Simulation summary

1. V_O–H complex near the a-SiO2/a-InGaZnO4 interface, 5.6 Å into the amorphous SiO2 from interface 2: hybrid DFT (HSE06) (remark: one site in one model; the passivant doesn't stay bonded at the defect; its depth differs with its charge; not checked against measurements) binding energy (positive if bound) relative to a free H atom (charge +2 before and after) 1.58 eV